Simulation summary

According to HSE, NaRhS2 in R-3m has a calculated widest gap near the Fermi level of 2.082 eV and a calculated gap between filled and empty levels of 2.082 eV.

At the DD-r²SCANH level, Cl substituting for O (next to 1 Ge and 1 Si) in GeSiN2O in Pc (1 in 8) (remark: doubtful) shows a calculated widest gap near the Fermi level of 2.842 eV.

At the r²SCAN0 level, NaLuRuH6 in F-43m, no. 216 shows a calculated widest gap near the Fermi level of 5.076 eV and a calculated gap between filled and empty levels of 5.076 eV.

At the HSE level, cubic Mg2Si shows a calculated widest gap near the Fermi level of 0.571 eV and a calculated gap between filled and empty levels of 0.571 eV. Experiment gives Mg2Si (Fm-3m) a band gap of 0.77 eV (cubic).